[r2SCAN+rVV10] GaN, layered hexagonal, buckling suppressed by constraint, Cr dopant on 16.7% of cation sites, stress-free, one quasi-random Ga40Cr8N48 cell: V/N_cation = 21.92 Å³, c/a ratio = 1.352, total magnetic moment of the cell (spin only, ferromagnetic initialization) = 24 Bohr magnetons
[HSE06 on r2SCAN geometries] amorphous Ga2O3, H atom (neighbours Ga at 1.54 Å (which has 3 O); nearest O at 2.48 and 2.61 Å) at interstitial H (charge -1; as H on metal; nearest metals Ga at 1.5 Å, Ga at 2.5 Å, Ga at 2.8 Å, Ga at 3.0 Å and Ga at 3.2 Å) (remark: such values missed their lab check, which had only other elements; a learned potential made the glass; usually not the lowest form at this charge; includes a lasting rearrangement of the glass): ²H C_Q = 0.083 MHz, asymmetry parameter η of the electric field gradient tensor = 0.09
[HSE06 (partly with r2SCAN force constants) + T-matrix and Boltzmann transport] rutile SnO2 [P42/mnm], point defect Li_{i}, charge +1, no free-carrier scattering, averaged over directions (remark: the same calculation in r2SCAN missed its lab check on dopants that give free carriers; the defect's scattering is probably a little low): threshold defect concentration (10% decrease in lattice thermal conductivity κ_lat, 300 K) = 6e+19 cm⁻³
[LAK ΔSCF on r2SCAN geometries] monoclinic ZrO2(010) between TiN(001) electrodes, Ti atom (bonded to 5 N at 2.08 to 2.14 Å and 1 O at 2.09 Å; bonded to the added O; 2.1 Å into the electrode from the electrode's outer plane) at O on N's site (in the electrode's outer plane) in a stack (remark: atoms' shifts narrowly missed their lab check; one small model of the interface; the stack has a lower, rebuilt form; the stack's own moments are left out): Ti 2p chemical shift relative to the same atom in the absence of the defect = 0.11 eV
[HSE06 ΔSCF on r2SCAN geometries] wurtzite AlN [P63mc], Zr_{Al}–N_{i}, charge 0, atom: Zr with 6 N at 2.05 to 2.83 Å, part of the defect (remark: such values missed their lab check, which had only other elements): Zr 3d core-level shift with respect to Zr_Al in the +1 charge state = -1.20 eV
[BEEF-vdW + harmonic transition-state theory on rescaled rev-vdW-DF2 geometries and vibrations] inward diffusion of O at the Co/Si-terminated CoSi2(110) surface, the most weakly bound atom of an adsorbed layer of 9.9 O atoms/nm² (8 per cell), with the others left on the surface, from its most stable site up to 2.15 Å deep to that 2.15 to 4.3 Å deep (remark: not checked against measurements; metastable, as a structure with a displaced host atom lies lower): log10 of the rate coefficient in 1/s at 200 °C = -9.8, log10 of the rate coefficient in 1/s at 300 °C = -5.8, log10 of the rate coefficient in 1/s at 400 °C = -3.0
[B3LYP-D4/C-PCM] second intermediate minimum on the reaction profile for Si–N scission by H2PO4⁻ in the water-solvated silicon nitride model cluster Si(NH2)F2-NHSiH3, 3 further explicit waters, etchant at 1 mol/L, associative path; at this point: adduct: Si-N bond distance (bond to the leaving group) = 1.763 Å
[HSE] Y on Hf's site near the interface of monoclinic HfO2(001) on amorphous SiO2, 0.9 Å into the monoclinic HfO2 from interface 2, at a site bonded to 7 O (remark: one site in one model; a metastable level; involves a charge at which the stack's own anions bond to each other; this method missed its lab check): (+1/0) charge transition level above the VBM of monoclinic HfO2 = 1.54 eV, (+1/0) trap depth below the conduction band of monoclinic HfO2 (EC − ET) = 4.14 eV, +1/0 trap level above the valence band edge of amorphous SiO2 = 2.15 eV, (+1/0) charge transition level below the CBM of amorphous SiO2 = 5.32 eV